First-principles data

α-quartz SiO2(0001) with 9.7 geminal OH groups per nm², etch step (*O)SiF3 + H2O(g) → *OH + SiF3(OH)(g) (H2O breaking the last Si-O back bond; once the site has reacted with 1 HF), 1.44 nm² cell | ωB97M-V//r2SCAN+rVV10 with a CCSD(T) cluster correction (remark: not checked against measurements) | E_ads before reaction (negative = bound) -0.26 eV | energy of the separated products relative to the separated reactants 0.19 eV | reaction energy before product desorption, relative to the separated reactants -0.32 eV | desorption energy (E_des) of the gas-phase product 0.51 eV
Si(100)-(2×1), with one H on each dimer atom, etch step (*Si)2(*SiH)SiF + HF(g) → (*Si)(*SiH)SiF2 + *SiH (HF breaking the Si-Si back bond; biaxially strained by -2%), 1.14 nm² cell | r2SCAN+rVV10 (remark: not checked against measurements) | adsorption energy E_ads before reaction (negative = exothermic) -0.39 eV | ΔE_rxn from isolated reactants to product -0.79 eV